First-principles data

DFT-r2SCAN run on Mo8P5 in Pm finished: resistivity ρ at 300 K = 96.0 uOhm cm
DFT-PBEsol run on Al3Co2 in I4/mmm finished: resistivity ρ at 300 K = 22.0 uOhm cm
PBEsol + spin-orbit coupling run on GeSbTe3 in R3m finished: resistivity ρ at 300 K = 33.0 uOhm cm
PBEsol + spin-orbit coupling run on famatinite (Cu3SbS4) finished: resistivity ρ at 300 K = 82.0 uOhm cm
DFT-PBEsol run on Co3Mn2Ge in P-3m1 finished: resistivity ρ at 300 K = 31.0 uOhm cm
DFT-r2SCAN run on BiZrMg in P4/nmm finished: resistivity ρ at 300 K = 18.0 uOhm cm
DFT-r2SCAN run on CuPdLaGe2 in I-4m2 finished: resistivity ρ at 300 K = 16.0 uOhm cm
DFT-r2SCAN run on alpha′-Ag3In in Pm-3m finished: resistivity ρ at 300 K = 5.7 uOhm cm
DFT-PBEsol run on TlEuS2 in R-3m finished: resistivity ρ at 300 K = 90.0 uOhm cm
DFT-r2SCAN run on PbAl5Ba5 in P-6m2 finished: resistivity ρ at 300 K = 82.0 uOhm cm
DFT-r2SCAN run on MgPdBi in F-43m finished: resistivity ρ at 300 K = 11.0 uOhm cm
DFT-r2SCAN run on Ni2PdSb6 in P-31m finished: resistivity ρ at 300 K = 20.0 uOhm cm
DFT-r2SCAN run on Rh7Mg4As6 in Im-3m finished: resistivity ρ at 300 K = 62.0 uOhm cm
DFT-r2SCAN run on Rb2Hg7 in P-3m1 finished: resistivity ρ at 300 K = 73.0 uOhm cm
PBEsol + spin-orbit coupling run on Zr2NaAsTe2 in R-3m finished: resistivity ρ at 300 K = 83.0 uOhm cm
PBEsol + spin-orbit coupling run on BiLaS in P4/nmm finished: resistivity ρ at 300 K = 14.0 uOhm cm
DFT-PBEsol run on Al2Fe5 in R-3m finished: resistivity ρ at 300 K = 14.0 uOhm cm
PBEsol + spin-orbit coupling run on RhSn in P213 finished: resistivity ρ at 300 K = 50.0 uOhm cm
PBEsol + spin-orbit coupling run on HfZr2C3 in P-3m1 finished: resistivity ρ at 300 K = 15.0 uOhm cm
DFT-r2SCAN run on Zr2B in R-3m finished: resistivity ρ at 300 K = 42.0 uOhm cm
DFT-r2SCAN run on Ti4P3 in I-43d finished: resistivity ρ at 300 K = 69.0 uOhm cm
PBEsol + spin-orbit coupling run on PtSi2 in Pnnm finished: resistivity ρ at 300 K = 27.0 uOhm cm
DFT-r2SCAN run on Pt2MgCa2 in Immm finished: resistivity ρ at 300 K = 9.4 uOhm cm
DFT-r2SCAN run on Ni4Zr3Ge4 in Immm finished: resistivity ρ at 300 K = 45.0 uOhm cm